DFT results

| formula | theory | remark | result |
|---|---|---|---|
| Mo on S's site in free-standing monolayer 2H-WS2 | rev-vdW-DF2 | - | ground-state charge for electron chemical potential at midgap 0.00 e |
| interstitial Se inside the layer in free-standing monolayer WSe2 (2H) under 4% biaxial tension | r²SCAN+rVV10 | - | ground-state charge for electron chemical potential at midgap 0.00 e |
| Sn-for-B substitution in a suspended h-BN monolayer | HSE06 | - | ground-state charge for electron chemical potential at midgap -1 e; highest thermodynamically stable charge state 0.00 e; minimum stable charge state -1 e |
| NH₂ substituting for S in freestanding monolayer 2H-MoS₂ | r²SCAN+rVV10 | - | ground-state charge for electron chemical potential at midgap 0.00 e |
| adjacent V_Mo + H_ads pair (substitutional vanadium plus adatom) in freestanding 1L-MoTe₂ (2H) | r²SCAN+rVV10 | - | ground-state charge for electron chemical potential at midgap 0.00 e |
| C_Se point defect in suspended monolayer 2H-MoSe₂ | dielectric-dependent range-separated hybrid r²SCAN | a charge is only barely stable | ground-state charge for electron chemical potential at midgap 0.00 e; highest thermodynamically stable charge state 1 e; minimum stable charge state -1 e |
| a vacancy of S in free-standing monolayer 1T-ZrS2 | HSE06 | - | ground-state charge for electron chemical potential at midgap 2 e; highest thermodynamically stable charge state 2 e; minimum stable charge state 0.00 e |
| an adatom of S on free-standing monolayer 1T-PtS2 | HSE06 | - | ground-state charge for electron chemical potential at midgap 0.00 e; only stable charge state 0.00 e |